{"formula": "Al2Ir4WMo", "sg": "P4/mmm, no. 123", "xc": "r²SCAN", "average volume per atom [Å³ per atom]": 14.2}
{"formula": "Ta5W", "sg": "Cmmm", "case": "neutral Ta vacancy (next to 12 Ta and 2 W), 24-atom cell, Ta-rich", "xc": "r²SCAN+SOC", "remark": "doubtful: it includes the strain energy of another functional's geometry", "energy of formation [eV]": 3.63}
{"formula": "RaAs2O6 (10-11)", "sg": "P-31m, no. 162", "case": "10.4 Å thick layer", "xc": "PBEsol", "remark": "doubtful: the cell isn't fully relaxed", "IP [eV]": 6.68}
{"formula": "Al3Sc5N8", "sg": "R-3m, no. 166", "case": "C dopant on a N site (C_N) (site 3 of 4), doped with 12.5% carbon", "xc": "HSE06", "computed HOMO-LUMO gap [eV]": 0.000}
{"formula": "Mg2PdZn5", "sg": "I4/mmm", "case": "neutral Pd vacancy, 32-atom cell", "xc": "PBEsol", "DOS near EF (about ±0.4 eV) [states/eV per atom]": 0.317}
{"formula": "Al3GaP4S12Se4", "sg": "P1", "xc": "r²SCAN", "mean nearest-neighbour (NN) distance of gallium for a coordination number of 4 [angstrom]": 2.330}
{"formula": "Zn2RuTi3 (110)", "sg": "P4/mmm, no. 123", "case": "10.9 Å thick layer", "xc": "LDA", "DOS near EF (about ±0.2 eV) [states/eV per atom]": 0.890}
{"formula": "Au5Sr4Ge3", "sg": "Cm, no. 8", "case": "In dopant on an Au site (In_Au) (site 4 of 5), 1 in every 15 substituted", "xc": "r²SCAN", "ΔE_sub [eV]": 0.45}